Mg3Ga2Se6 (R3) | r2SCAN+rVV10 and r2SCAN | elastic constant (C15): 0.4 GPa
TlNbOBr4 (C2) | r2SCAN+rVV10 and r2SCAN | elastic constant (C46): -2.0 GPa
K2Ca2(CO3)3 (R3) | DFT-r2SCAN | elastic constant (C11): 69.4 GPa | elastic constant (C12): 38.9 GPa | elastic constant (C13): 38.8 GPa | elastic constant (C33): 79.6 GPa | elastic constant (C44): 27.1 GPa | elastic constant (C14): -5.0 GPa
Co2VO3(PO4) (Cm) | r2SCAN+U and HSE06 | elastic constant (C44): 67.6 GPa | elastic constant (C55): 46.5 GPa | elastic constant (C66): 35.8 GPa | elastic constant (C15): 18.6 GPa | elastic constant (C25): 14.8 GPa | elastic constant (C35): 8.1 GPa
BeCN2 (I-42d) | DFT-r2SCAN | elastic constant (C11): 137 GPa | elastic constant (C12): 43.7 GPa | elastic constant (C13): 108 GPa | elastic constant (C33): 434 GPa | elastic constant (C44): 47.3 GPa | elastic constant (C66): 53.0 GPa
Bi2ZnPdO6 (R3) | DFT-r2SCAN | elastic constant (C15): 7.8 GPa
BaSi7N10 (Pc) | DFT-r2SCAN | elastic constant (C44): 100 GPa | elastic constant (C55): 117 GPa | elastic constant (C66): 118 GPa | elastic constant (C15): -15.1 GPa | elastic constant (C25): -17.6 GPa | elastic constant (C35): -10.0 GPa
NaZnSiO3(OH) (P212121) | DFT-r2SCAN | elastic constant (C44): 32.4 GPa | elastic constant (C55): 35.7 GPa | elastic constant (C66): 26.6 GPa
Cu2Al2Te3Se (C2) | r2SCAN+rVV10 and r2SCAN | elastic constant (C46): 0.2 GPa
Ba3TiMo2O9 (C2) | r2SCAN+U and PBEsol+U | elastic constant (C46): -1.1 GPa
SrZrGe2O7 (C2) | DFT-r2SCAN | elastic constant (C46): 19.8 GPa
silicon dioxide (C2221) | DFT-r2SCAN | elastic constant (C11): 65.4 GPa | elastic constant (C12): -7.2 GPa | elastic constant (C13): -28.2 GPa | elastic constant (C22): 79.3 GPa | elastic constant (C23): 27.1 GPa | elastic constant (C33): 68.8 GPa